crystal & symmetry & case & theory & E$_{form}$ [eV] \\
\hline
In3 Ir1 & Pnma & neutral In vacancy, 8d site (0.17, 0.55, 0.86), In-rich conditions & r2SCAN & 1.12 \\
Ag2HgSiSe4 & I-42m & neutral Ag vacancy, Ag-rich & r²SCAN+rVV10 & 0.23 \\
Si1 Ta4 Te4 & Pbam & neutral Ta vacancy, Wyckoff site 4g, x = 0.06, y = 0.12, z = 0, tantalum-rich environment & r²SCAN+rVV10 & 3.28 \\
tantalum nickel sulfide & Cmcm & neutral Ni vacancy, μ_Ni at the Ni-rich limit & r²SCAN+rVV10 & 1.26 \\